Calculated properties

Compound; Case; Functional; Remark; IR intensity per cell with the field normal to the surface [km/mol]
a-SiO2 terminated by OH at an areal density of 4.1 nm⁻²; band of the symmetric C-H stretch of CH3 bonded to O (one mode per cell) at the reacting site after the step O-H* + SiMe3(OMe) → O-SiMe2(OMe)* + CH4, 1.5 nm² cell; r2SCAN+rVV10; "not checked against measurements; one small patch, and a learned potential made the glass; the product may have lower forms"; 0.5